Simulation summary

| crystal | space group | case | functional | remark | result |
|---|---|---|---|---|---|
| Ta3W2 | I4/mmm | neutral Ta vacancy (8-fold site), 25-atom cell | DFT (r2SCAN) | - | N(E) within ~0.4 eV of E$_{F}$ 0.928 states/eV per atom |
| trigonal Hf$_{2}$NbC$_{3}$ | P$\bar{3}$m1 | Sc$_\text{Nb}$ defect, 1/4 substitution | DFT (r2SCAN) | - | a-axis lattice constant 3.249 Å; lattice parameter c 7.956 Å; average distance from the impurity site to the 6 nearest atoms 2.308 Å; change in average atomic volume 0.741 % |
| rhombohedral Ga$_{8}$NP$_{7}$ | R3 | neutral Ga$_\text{P}$ defect (site 3 of 3), 32-atom simulation cell, with respect to the elemental phases | r²SCAN+rVV10 | - | formation energy E$_{f}$ 1.37 eV |
| HfTiPd4Al2 | P-6m2 | (11-20) surface, 8.4 Å film | DFT (r2SCAN) | - | N(E) within ~0.2 eV of E$_{F}$ 0.682 states/eV per atom |
| tetragonal VPd$_{2}$Ag | P4/mmm | (110)-oriented surface, 7.8-Å-thick slab | DFT (PBEsol) | doubtful | N(E) within ~0.2 eV of E$_{F}$ 0.905 states/eV per atom |
| monoclinic CaAu$_{6}$Zn$_{6}$ | C2/m | neutral V$_\text{Zn}$ defect (site 1 of 2), 26-atom simulation cell, with respect to the elemental phases | hybrid DFT (HSE06) | doubtful: it includes the strain energy of another functional's geometry | formation energy E$_{f}$ 0.94 eV |
| tetragonal Ba$_{4}$SnP | P4/mmm | - | HISS+SOC | - | calculated bandgap energy 0.00 eV |
| monoclinic BiSb$_{3}$S$_{2}$Te$_{4}$ | Pm | 2D form, 2 layers thick | r²SCAN+D4 | doubtful | electron affinity χ 4.23 eV |